crystal & space group & case & method & remark & formation energy [eV/atom] \\
\hline
AuIn4Sb & #166 & - & r2SCAN+D3(BJ)-ATM & - & -0.12 \\
GaRhV6 & #200 & - & AM05 & doubtful: it includes the strain energy of another functional's geometry & -0.29 \\
Nb3Zn & Pm-3n & - & revTPSS & doubtful: it includes the strain energy of another functional's geometry & 0.00 \\
ordered Ta1.5Nb1.5Zn & #155 & m/n superlattice, m = 1, n = 1 & MS-B86bl & doubtful: it includes the strain energy of another functional's geometry & 0.04 \\